DFT results

Crystal	Symmetry	System	Theory	Result
LiInSeS	F-43m	-	r²SCAN+rVV10	ΔEf -1.05 eV/atom
Na2CdSiO4	Pc	carriers: electrons	hybrid DFT (HSE06)	smallest HSE06-calculated vertical energy difference between the electron band and the next band near the CB edge 2.73 eV
K2SrBeI4Br2	Cmc2_1	-	DFT (r2SCAN)	cell volume per atom 40.6 Å³ per atom
NaCu3O2	Ibam	-	r²SCAN+U	calculated Eg 1.38 eV